Simulation summary

Within rev-vdW-DF2, NH2 adsorbed on Mo(110) precovered with 10.7 O per nm² (1.12 nm² cell) (remark: the layer has a lower arrangement that the search missed) is found to have a shortest bond from adsorbate N to surface Mo of 2.14 Å and a N-H bond length within the adsorbate of 1.03 Å.